Simulation summary

formula	symmetry	theory	remark	heat of formation [eV/atom]
Ba4Ag	No. 221	SG4	-	-0.03
InAl2SbAs2	No. 71	PBEsol	-	-0.07
CaAg2Se4	No. 88	HSE06	doubtful: it includes the strain energy of another functional's geometry	-0.50
TaCuAl4	No. 123	HSE06	doubtful: it includes the strain energy of another functional's geometry	0.10